r2SCAN predicts that AlPdSc2 in Fm-3m has a number of 3d electrons per scandium atom in filled states of 1.8, a Sc 3d-band center vs. E_F (occupied states) of -2.04 eV, a number of 4d electrons per palladium atom in filled states of 9.2, a Pd 4d-band center vs. E_F (occupied states) of -3.51 eV, a number of 3p electrons per aluminum atom in filled states of 2.7 and an Al 3p-band center vs. E_F (occupied states) of -2.27 eV.